With r2SCAN+rVV10, we obtain for the reaction NMe2* → NMe* + CH3* (ligand's decomposition on a metal; following HNMe2 → NMe2* + H) on clean Cu(111) (A = 0.88 nm² per surface cell) a QTAIM (Bader) charge of the reacting N atom at the transition state of -1.01 e and a QTAIM (Bader) charge of the reacting C atom at the transition state of -0.10 e.